When an Ir dopant on an Al site (Ir_Al) in wurtzite AlN (charge +1, spin 1/2, about C1 symmetry, nucleus: Al with 4 N at 1.87 to 1.92 Å, 3.17 Å from the atom with the most spin) is calculated with PBEsol on HSE06 geometries, the ²⁷Al nuclear quadrupole coupling constant (NQCC) is 3.58 MHz and the Voronoi spin population of the atom is 0.010 electrons.